Ga4P2AsSb in Pm, tin replacing arsenic, 1 in every 4 substituted; DFT (r2SCAN); lattice constant a 6.952 Å; lattice constant b 4.012 Å; lattice constant c 7.046 Å; mean distance from the doped site to its 4 nearest neighbours 2.561 Å; change in volume per atom 1.348 %
Te2O3F2 in P-1, freestanding sheet, 1-layer slab; HSE06+D3; theoretical band gap 4.89 eV
V2CuAu3 in Pm; PET-OMat-S (machine-learned potential) (remark: doubtful); energy of mixing from VAu2 and VCu2 in the Cmcm structure 6.433 meV/atom
KLiZnO2 (110) in C2/m, 9.4 Å thick film; HISS; ionization potential 4.98 eV
Mg3RuRh2Sn3 in P-62m, neutral magnesium self-interstitial, 27-atom host supercell; hybrid DFT (HSE06); density of states within about 0.4 eV of the Fermi level 0.317 states/eV per atom
LiTlSe2 in I-42d, cadmium replacing thallium, 1 in every 8 substituted; hybrid DFT (HSE06); theoretical widest gap near the Fermi level 1.627 eV; theoretical gap between filled and empty levels 0.000 eV
Hf6VZn5 in Cmmm; DFT (r2SCAN); density of states within about 0.4 eV of the Fermi level 0.607 states/eV per atom; spin polarisation near the Fermi level -22.55 %; largest spin moment on one atom 2.078 μB
TiMn2Pt3 in Cmmm; SevenNet-0 (machine-learned potential) (remark: not the ground state; doubtful: it relaxed to a cell whose proportions differ from the given one's by over 8%); volume 15.5 Å³/atom
CuCd2GaSe4 in Pmn2_1; DFT (LDA) (remark: doubtful: it includes the strain energy of another functional's geometry); formation energy -0.43 eV/atom
AlB2-type NbB2 in P6/mmm, Cd substituting for Nb, 1 in 8; BLYP (remark: doubtful: it includes the strain energy of another functional's geometry); substitution energy 4.64 eV
Co4GaGe3 in R3, nickel replacing cobalt (next to 6 Co, 1 Ga and 6 Ge), 1 in every 16 substituted; DFT (PBEsol); density of states within about 0.4 eV of the Fermi level 0.692 states/eV per atom; spin polarisation near the Fermi level -18.26 %; net spin moment of the cell 2.818 μB; largest spin moment on one atom 0.249 μB
Sr5Sn2, film with its surfaces parallel to the (001) planes, ~8 Å thick, outermost Sn replaced by Pb; hybrid DFT (HSE06); ionization potential 3.04 eV